First-principles data

## NaCl-type SrO, (110)-plane biaxial strain: +2%
TASK results
remark: doubtful
average electron effective mass: 0.54 m_e
experiment: unstrained SrO (Fm-3m): electron mass 0.77 m_e (polaron, Hall mobility)

## Li3Y3Pd2PtSi3 in Cc
SOGGA11 results
average electron effective mass: 0.52 m_e

## Zr2SSe3 in P-1
r²SCAN+D3(BJ) results
remark: doubtful
average electron effective mass: 0.47 m_e

## Cu3NO3Se in R3c
HLE17 results
average electron effective mass: 0.71 m_e

## RbGaHf2O6 in P4/mmm, (110)-plane biaxial strain: +4.5%
DFT-r2SCAN results
average electron effective mass: 0.47 m_e

## wurtzite MgTe, +1.8% shear deformation between [1-100] and [11-20]
DFT (LDA) results
average electron effective mass: 0.15 m_e

## ordered Hf0.5Zr0.5SnS4 in C2/m, (001)-plane biaxial strain: +1.2%
DFT-PBEsol results
remark: doubtful: the gap is so narrow that the bands may be inverted
average electron effective mass: 0.17 m_e

## Mg2Hg2SSe3 in P3m1
GLLB-SC results
average electron effective mass: 0.10 m_e

## CuAl3P2Se2 in P-4m2
PBEsol+U+SOC results
average electron effective mass: 0.42 m_e

## Pb2MgSe3 in Immm
DFT-HSE06 results
average electron effective mass: 0.21 m_e

## NaAgMnH6 in F-43m
PBEsol+SOC results
remark: doubtful
average electron effective mass: 1.04 m_e

## wurtzite ZnTe in P63mc, (11-20)-plane biaxial strain: +3%
DFT-PBEsol results
average electron effective mass: 0.08 m_e
experiment: unstrained ZnTe (F-43m): electron mass 0.12 m_e (weighted average over directions)

## C7H8N4Te in P21
HSE06+D3 results
remark: doubtful
average electron effective mass: 4.74 m_e

## MgGeIn2Sb2O8 in Cm
DFT-PBEsol results
average electron effective mass: 1.28 m_e

## post-perovskite MgGeO3 in Cmcm, (001)-plane biaxial strain: +1%
TASK results
average electron effective mass: 0.35 m_e

## Ge4S3Se in Pmm2
rev-vdW-DF2 results
average electron effective mass: 0.25 m_e

## Ca2MnSbO6 in C2/m, +3.6% shear deformation between [001] and [010]
DFT-HSE06 results
remark: not the ground state
average electron effective mass: 1.46 m_e

## SrIn2SnO6 in R-3, (0001)-plane biaxial strain: +1%
DFT-PBEsol results
average electron effective mass: 0.32 m_e

## SrWO4 in P2/c, uniaxial [001] strain of +1.5%
mBEEF results
remark: doubtful
average electron effective mass: 3.01 m_e

## SiGe4 in R-3m, at 1.5 GPa
DFT-r2SCAN results
remark: doubtful
average electron effective mass: 0.28 m_e

## Sr2ScNbO6 in P4/mcc
DFT-r2SCAN results
remark: doubtful
average electron effective mass: 0.93 m_e

## HfPtO4 in C2/m
rev-vdW-DF2 results
remark: doubtful
average electron effective mass: 3.50 m_e

## C6H12N2PdS4 in P-1, under 4.5 GPa
EV93 results
remark: doubtful
average electron effective mass: 1.40 m_e

## Ga4AlB3P8 in Pmm2
TASK results
average electron effective mass: 0.34 m_e